Calculated properties

| formula | space group | theory | DOS near E_F (about ±0.4 eV) [states/eV per atom] |
|---|---|---|---|
| AgCa₄Cd₃ | Im3̄m | DFT (LDA) | 0.718 |